Computed values

compound, space group, case, functional, surface energy per unit area [J/m²]
hexagonal ZnNi3Mg2, "P6_3/mmc, No. 194", "(11-20) surface plane, no spin", DFT-r2SCAN, 1.62